formula & case & functional & remark & initial-state Zn 1s core-level binding energy shift relative to the Zn average in the defect-free film [eV] & initial-state contribution to the Zn 1s binding energy shift, referenced to the same atom with no defect present [eV] \\
\hline
low-density amorphous InGaZnO$_{4}$ (5.53 g/cm³) & Zn atom (neighbours O at 1.86, 1.92, 2.08 and 2.09 Å; nearest metal Zn at 2.89 Å; 2.42 Å from the defect) at interstitial H (charge +1; as a hydroxyl; nearest metals Zn at 2.4 Å, Zn at 2.4 Å, Zn at 2.4 Å, Ga at 2.4 Å and In at 2.7 Å) & r²SCAN & not checked against measurements; a learned potential made the glass; without the cell's charged background, about 0.2 eV higher per unit of positive charge; with the core hole its sign may differ & 0.30 & 0.54 \\
In-Zn-O in the amorphous phase (In:Zn at. ratio 1:3) & Zn atom (bonded to 4 O; 2.74 Å from the defect) at interstitial H (charge -1; as H on metal; nearest metals Zn at 1.6 Å, Zn at 1.7 Å, In at 2.7 Å, Zn at 2.7 Å and In at 2.8 Å) & r²SCAN & not checked against measurements; a learned potential made the glass; usually not the lowest form at this charge; without the cell's charged background, about 0.2 eV higher per unit of positive charge; with the core hole its sign may differ & -0.09 & -0.19 \\
amorphous multicomponent oxide with In, Ga and Zn cations in a mole ratio of 1:1:4 & Zn atom (bonded to 4 O; 2.95 Å from the defect) at an O vacancy holding one H (charge +1; as H on metal; the missing O was bonded to 1 In, 1 Ga and 1 Zn; nearest metals In at 1.8 Å, Zn at 2.5 Å, Ga at 2.6 Å, In at 3.2 Å and Zn at 3.4 Å) & r²SCAN & not checked against measurements; a learned potential made the glass; without the cell's charged background, about 0.2 eV higher per unit of positive charge; with the core hole its sign may differ & 0.13 & -0.04 \\
amorphous multicomponent oxide with In, Ga and Zn cations in a mole ratio of 5:1:6 & Zn atom (bonded to 4 O; 3.44 Å from the defect) at interstitial H (charge -1; as H on metal; nearest metals Zn at 1.7 Å, In at 2.0 Å, In at 2.6 Å, Zn at 3.0 Å and Ga at 3.1 Å) & r²SCAN & not checked against measurements; a learned potential made the glass; usually not the lowest form at this charge; without the cell's charged background, about 0.2 eV higher per unit of positive charge; with the core hole its sign may differ & -0.06 & 0.19 \\
amorphous multicomponent oxide with In, Ga and Zn cations in a mole ratio of 1:3:6 & Zn atom (bonded to 4 O; 2.70 Å from the defect) at interstitial H (charge -1; as H on metal; nearest metals Zn at 1.7 Å, Zn at 1.7 Å, Ga at 2.6 Å, Zn at 2.7 Å and Ga at 3.0 Å) & r²SCAN & not checked against measurements; a learned potential made the glass; usually not the lowest form at this charge; without the cell's charged background, about 0.2 eV higher per unit of positive charge; with the core hole its sign may differ & 0.36 & 0.00 \\
amorphous In-Ga-Zn oxide (In:Ga:Zn = 1:1:2) & Zn atom (bonded to 5 O; 3.98 Å from the defect) at interstitial H (charge -1; as H on metal; nearest metals Zn at 1.7 Å, Ga at 1.7 Å, Zn at 2.9 Å, Zn at 3.0 Å and In at 3.3 Å) & r²SCAN & not checked against measurements; a learned potential made the glass; usually not the lowest form at this charge; includes a lasting rearrangement of the glass; without the cell's charged background, about 0.2 eV higher per unit of positive charge; with the core hole its sign may differ & -0.30 & -0.18 \\
In-Zn-O in the amorphous phase (In:Zn at. ratio 5:1) & Zn atom (bonded to 4 O; to 5 O without the defect; 2.46 Å from the defect) at interstitial H (charge -1; as a hydroxyl; nearest metals Zn at 2.4 Å, Zn at 2.5 Å, In at 2.7 Å, In at 2.7 Å and In at 3.5 Å) & r²SCAN & not checked against measurements; a learned potential made the glass; it may ionize in a larger cell; metals trap two of the electrons, and in HSE06 such forms are almost never as stable as charge +1; includes a lasting rearrangement of the glass; without the cell's charged background, about 0.2 eV higher per unit of positive charge; with the core hole its sign may differ & 0.18 & 0.03 \\